molybdenum disilicide in I4/mmm, freestanding 0.39 nm thick membrane with (001) surface orientation, made, 3 atomic planes, both surfaces ending in Si 1.29 Å above the adjacent Mo plane as cut by RPBE on rescaled r2SCAN geometries (remark: the relaxation wasn't fully converged; functionals differ widely on its moments) => density of states at the Fermi level 1.20 states/(eV atom)
a-Al2O3 on a-InGaZn4O7, Al atom (bonded to 4 O at 1.71 to 1.83 Å; 2.0 Å into the amorphous Al2O3 from the interface) in a stack by PBEsol ΔSCF on HSE06 geometries (remark: atoms' shifts narrowly missed their lab check; one small model of the interface; the frozen core made Al's shifts 12% off in test molecules) => Al 2p core-electron binding energy shift (ΔCEBE), with the a-Al2O3 interior average set to zero -0.29 eV, initial-state Al 2p core-level shift with respect to the average line position inside the a-Al2O3 -0.19 eV, total minus initial-state Al 2p core-level shift (both relative to the mean line inside the amorphous Al2O3) -0.10 eV